NaLiCdBr$_{4}$ (sodium lithium cadmium bromide) (Imma, #74) by r²SCAN+rVV10 => electron effective mass m* 0.37 m0
Y$_{4}$RuSe$_{2}$ (yttrium ruthenium selenide) (Cmcm, #63) by r²SCAN+rVV10 => average partial charge on yttrium by Bader partitioning 1.49 e, average partial charge on ruthenium by Bader partitioning -2.83 e, average partial charge on selenium by Bader partitioning -1.57 e
Ba3SrB24 (P4/mmm) by r²SCAN => zz component of the Sr electric-field-gradient tensor in its principal axis system -0.03 ×10²¹ V/m²
BiGeSbO6 (P-31c) by r²SCAN => ∂E$_{g}$/∂p 13.2 meV/GPa, theoretical volumetric deformation potential of the energy gap -2.02 eV, theoretical hydrostatic deformation potential of the lowest direct gap (dE/d ln V) -2.02 eV, bulk modulus B 152 GPa
Ba₄SbAsCl₂ (P2/m) by r²SCAN+rVV10 => zz component of the Sb electric-field-gradient tensor in its principal axis system 5.91 ×10²¹ V/m², Sb quadrupolar asymmetry parameter η$_{Q}$ 0.19, unsigned quadrupole coupling constant (QCC) of Sb 77.5 MHz, highest pure quadrupole resonance frequency of antimony 23.1 MHz, zz component of the As electric-field-gradient tensor in its principal axis system 3.89 ×10²¹ V/m², As quadrupolar asymmetry parameter η$_{Q}$ 0.23
Ti$_{2}$AlB$_{2}$ (titanium aluminum boride) (P4/mbm, #127) by r²SCAN => Ti 3d contribution to N(E$_{F}$) in states per eV per Ti atom 0.67, Al 3p contribution to N(E$_{F}$) in states per eV per Al atom 0.071, B 2p contribution to N(E$_{F}$) in states per eV per B atom 0.054
ZrNi$_{8}$ intermetallic (I4/mmm, #139) by r²SCAN => rigidity modulus 86.4 GPa, E 226 GPa, Poisson ratio 0.31, density 8.95 g/cm^3, bulk modulus B 199 GPa, universal anisotropic index 0.67
CaRh3Si2 (Imma) by r²SCAN => E$_{f}$ -0.99 eV/atom
TaCoRuIr intermetallic (Pmmm, #47), 193Ir Mössbauer spectrum by r²SCAN => δ(Ir) relative to metallic Ir 1.26 mm/s
AgV$_{3}$O$_{8}$ (silver vanadium oxide) (P$\bar{3}$m1, #164) by r²SCAN => n(Ag 4d) per atom summed over filled states 9.9, band center ε_4d − E$_{VBM}$ of occupied Ag states -1.02 eV, n(V 3d) per atom summed over filled states 2.9, band center ε_3d − E$_{VBM}$ of occupied V states -3.97 eV, n(O 2p) per atom summed over filled states 4.7, band center ε_2p − E$_{VBM}$ of occupied O states -2.91 eV
Ti2Pd9Bi (P4/mmm) by r²SCAN => unsigned quadrupole coupling constant (QCC) of Bi 85.6 MHz, highest pure quadrupole resonance frequency of bismuth 14.3 MHz
Ag$_{4}$MnCl$_{6}$F (F$\bar{4}$3m, #216) by r²SCAN+U+rVV10 => E$_{f}$ -0.83 eV/atom
CrAu$_{8}$ intermetallic (I4/mmm, #139) by r²SCAN => imaginary dielectric function ε$_{2}$ (interband only) at 3 eV 8.2, imaginary dielectric function ε$_{2}$ (interband only) at 5 eV 5.6
MgHfTeO$_{6}$ (P$\bar{3}$1c, #163) by r²SCAN => hole effective mass in the ab plane 9.9 m0, m$_{h}$* along c 2.0 m0
Pd$_{13}$Se$_{2}$ (palladium selenide) (P$\bar{1}$, #2) by r²SCAN => K$_{0}$ 139 GPa
Zr$_{2}$NiGeSi (C2/m, #12) by r²SCAN => ħω_p (intraband, unscreened) 2.79 eV, minimum unscreened ħω_p over polarizations 2.67 eV, energy of the lowest plasmon mode 17.95 eV, solar absorptance of an opaque sample 48 %, T$_{vis}$ of a 10 nm film 26 %, hyperbolic bandwidth 0.00 eV
Rb$_{4}$PtP$_{2}$ (rubidium platinum phosphide) (R$\bar{3}$m, #166) by r²SCAN+rVV10 => zz component of the P electric-field-gradient tensor in its principal axis system -6.83 ×10²¹ V/m², P quadrupolar asymmetry parameter η$_{Q}$ 0.04
ScHf$_{3}$Ti$_{2}$ intermetallic (P$\bar{6}$2m, #189) by r²SCAN => theoretical VBM–CBM gap 0.00 eV
Ba2Ga5Ge3 (P-4m2) by r²SCAN => Ba 5d contribution to N(E$_{F}$) in states per eV per Ba atom 0.20, Ga 4s contribution to N(E$_{F}$) in states per eV per Ga atom 0.057, Ga 4p contribution to N(E$_{F}$) in states per eV per Ga atom 0.19, Ge 4s contribution to N(E$_{F}$) in states per eV per Ge atom 0.046, Ge 4p contribution to N(E$_{F}$) in states per eV per Ge atom 0.20
Fe2Sb3 (R-3c) by r²SCAN => nearest-neighbour spacing d(Fe–Fe) 2.49 Å, minimum Fe–Sb interatomic distance 2.62 Å
Li$_{6}$TlIrO$_{6}$ (lithium thallium iridium oxide) (R$\bar{3}$m, #166) by r²SCAN => electron density-of-states effective mass 8.8 m0, conduction-band effective DOS at 300 K 6.6e+20 per cm³, energy separation to the next conduction band of the same spin 0.00 eV, effective hole mass 7.9 m0, density-of-states mass m$_{d}$* for holes 9.4 m0, valence-band effective DOS at 300 K 7.2e+20 per cm³
SrLaAu2Ge2 (Imm2) by r²SCAN => ħω_p (intraband, unscreened) 3.08 eV, minimum unscreened ħω_p over polarizations 2.89 eV, energy of the lowest plasmon mode 12.42 eV, LSPR quality factor −ε′/ε″ (λ = 633 nm) 0.40, solar absorptance of an opaque sample 50 %, T$_{vis}$ of a 10 nm film 42 %
Na$_{2}$NbO$_{3}$F (P4/nmm, #129) by r²SCAN => in-plane electron effective mass m*$_{ab}$ 0.31 m0
BaLaPd$_{4}$ intermetallic (F$\bar{4}$3m, #216) by r²SCAN => mean Bader atomic volume of barium 22.4 Å^3, mean Bader atomic volume of lanthanum 21.5 Å^3, mean Bader atomic volume of palladium 19.9 Å^3